r2SCAN+rVV10 predicts that MgCaSrP2 (No. 36) has a shear modulus μ of 34.2 GPa, a Young's modulus of 83.5 GPa, a ν of 0.22, a ρ of 2.89 g/cm^3, a bulk modulus of 47.2 GPa and a universal elastic anisotropy (A_U) of 0.81.

r2SCAN meta-GGA predicts that ScTi2Pt2In3 (Amm2) has a shear modulus μ of 56.1 GPa, a Young's modulus of 146 GPa, a ν of 0.30, a ρ of 9.66 g/cm^3, a bulk modulus of 121 GPa and a universal elastic anisotropy (A_U) of 0.16.